{"formula": "CaCo₂GeP", "sg": "I4mm", "xc": "HSE06", "DOS within ~0.2 eV of E_F [states/eV per atom]": 0.220}